Relaxed structures from a DFT study of N on O's site next to Si on Hf's site in HfSiO4 (I41/amd)

They can include metastable forms, forms that only their symmetry keeps from distorting, and reference structures, such as a clean host or a free molecule. Many lattices were held, and may come from another functional. Learned potentials proposed many of the starting structures, and made any amorphous part.

A supercell with the defect (29 Hf, 1 N, 119 O and 31 Si atoms, charge -2, net moment 1 μB), relaxed in HSE06:
180
Lattice="9.8718 3.2906 8.9562 3.2906 -9.8718 -8.9562 -3.2906 9.8718 -8.9562" pbc="T T T"
O -0.025 0.437 -16.787
Si -0.001 1.649 -15.665
O 1.202 -1.634 -15.261
O 1.336 1.644 -14.816
Hf 3.195 1.64 -14.132
O 3.312 -0.456 -13.777
O -0.024 3.855 -13.04
Si 3.293 -1.649 -12.678
Si -0.306 1.123 -12.434
O 2.088 -4.94 -12.276
O 2.145 1.59 -12.303
O 4.572 1.658 -12.209
O 2.096 -1.668 -11.579
O 4.515 -1.642 -11.604
Hf 0.003 4.898 -11.255
Si 3.304 -4.933 -11.196
Si 3.298 1.637 -11.199
O 6.608 0.422 -10.774
O -0.091 0.515 -10.763
O 6.606 2.861 -10.774
O -0.028 3.024 -10.547
O 3.299 -6.148 -10.121
O 3.3 -3.722 -10.111
O 3.307 0.431 -10.093
O 3.276 2.852 -10.098
Hf 3.288 -8.225 -9.68
Hf 3.29 -1.639 -9.696
Si 6.588 1.643 -9.704
Si -0.009 1.729 -9.653
Hf 3.274 4.931 -9.703
O 1.21 -1.608 -9.285
O 5.375 -1.65 -9.29
O 5.358 4.931 -9.305
O -1.238 5.019 -9.246
O 1.243 5.009 -9.249
O 5.375 -4.934 -8.629
O 1.215 1.602 -8.592
O 5.372 1.636 -8.626
O 7.795 1.649 -8.618
O -1.213 8.215 -8.621
Hf 3.294 -4.945 -8.203
Si 6.59 -1.652 -8.211
Hf 3.295 1.644 -8.214
Si 6.564 4.936 -8.217
Si 0.003 4.96 -8.212
O 3.258 -7.008 -7.825
O 3.288 -2.848 -7.795
O 3.296 -0.425 -7.798
O 3.297 3.72 -7.788
O 3.322 6.151 -7.787
O 6.538 6.16 -7.151
O 6.581 -2.862 -7.127
O 6.593 -0.435 -7.134
O 0.009 3.726 -7.14
O 6.531 3.713 -7.149
O 0.004 6.152 -7.096
Hf 6.574 -4.953 -6.713
Si 3.29 -1.633 -6.713
Hf 0.003 1.645 -6.701
Hf 6.592 1.643 -6.721
Si 3.307 4.935 -6.71
Hf -0.01 8.239 -6.709
O 2.08 -4.914 -6.325
O 4.499 -4.927 -6.323
O 4.508 1.64 -6.303
O 8.656 1.621 -6.326
O 2.079 1.651 -6.293
O 2.084 8.209 -6.306
O 4.513 8.231 -6.301
O 8.573 4.914 -5.768
O 8.659 -1.662 -5.637
O 2.068 -1.606 -5.645
O 4.514 -1.605 -5.647
O 2.089 4.937 -5.632
O 4.515 4.933 -5.624
Hf 6.63 4.925 -5.256
Si 3.288 -4.903 -5.216
Hf 6.58 -1.649 -5.226
Si 3.297 1.653 -5.22
Si 9.852 1.676 -5.204
Hf 0.008 4.942 -5.229
Si 3.295 8.223 -5.225
O 6.588 -6.135 -4.82
O 6.579 -3.715 -4.809
O -0.003 0.435 -4.801
O 6.586 0.425 -4.813
O 6.579 2.845 -4.817
O 0.006 2.862 -4.808
O -0.001 7.001 -4.794
O 6.608 7.001 -4.806
O 3.299 -3.61 -4.223
O 9.886 0.396 -4.17
O 9.869 -3.722 -4.136
O 3.29 0.447 -4.133
O 3.298 2.87 -4.143
O 3.298 7.008 -4.145
O 3.296 9.431 -4.14
N 9.769 2.839 -4.036
Si 6.582 -4.934 -3.731
Hf 3.29 -1.633 -3.724
Hf 9.879 -1.643 -3.736
Si 6.577 1.635 -3.728
Si 0.001 1.651 -3.721
Hf 3.317 4.938 -3.731
Si 6.585 8.222 -3.732
O 1.208 -1.64 -3.322
O 5.375 -1.634 -3.319
O 7.8 -1.645 -3.317
O 7.843 4.788 -3.298
O 1.23 4.939 -3.318
O 5.411 4.946 -3.314
O 7.804 -4.944 -2.659
O 5.352 1.65 -2.66
O 5.363 8.211 -2.66
O 5.389 -4.904 -2.634
O 7.754 1.588 -2.608
O 1.218 1.653 -2.647
O 7.775 8.271 -2.633
Hf 9.866 1.63 -2.265
Hf 9.869 -4.941 -2.235
Si 6.586 -1.649 -2.237
Hf 3.289 1.645 -2.225
Si 6.607 4.908 -2.223
Hf 3.298 8.229 -2.238
O 3.289 -2.851 -1.851
O 9.871 -2.865 -1.823
O 3.29 -0.425 -1.809
O 9.875 -0.443 -1.84
O 3.311 3.729 -1.828
O 3.302 6.15 -1.832
O 6.601 -2.859 -1.155
O 6.642 6.14 -1.169
O 6.563 10.311 -1.153
O 6.567 -0.442 -1.146
O 6.577 3.709 -1.132
Si 3.291 -1.662 -0.749
Si 9.87 -1.647 -0.75
Hf 6.574 1.63 -0.734
Si 3.302 4.941 -0.746
Hf 6.605 8.237 -0.745
O 11.071 -4.933 -0.338
O 4.503 1.644 -0.348
O 2.082 1.654 -0.325
O 8.649 1.654 -0.321
O 4.513 8.213 -0.336
O 4.508 -1.675 0.33
O 8.657 -1.629 0.331
O 11.085 -1.641 0.327
O 4.519 4.963 0.327
O 8.655 4.911 0.392
Hf 6.577 -1.653 0.75
Si 3.301 1.645 0.759
Si 9.868 1.657 0.75
Hf 6.585 4.931 0.766
Hf 6.582 11.531 0.76
O 6.567 0.427 1.167
O 6.564 2.855 1.177
O 6.584 7.008 1.157
O 6.566 9.44 1.165
O 3.351 0.406 1.796
O 9.879 0.434 1.824
O 3.355 2.887 1.794
O 9.86 2.857 1.849
Hf 9.885 -1.645 2.235
Si 6.582 8.224 2.238
Si 6.554 1.639 2.257
O 5.37 4.946 2.655
O 7.795 4.938 2.671
O 5.356 1.638 3.348
O 7.791 1.638 3.315
O 7.8 8.207 3.316
Hf 9.868 1.645 3.735
Si 6.577 4.937 3.742
O 9.87 -0.438 4.137
O 6.588 3.723 4.818
Hf 6.569 1.642 5.219
O 8.659 1.64 5.63
O 8.657 4.944 6.31
Si 9.867 1.647 6.717
O 9.873 2.865 7.788
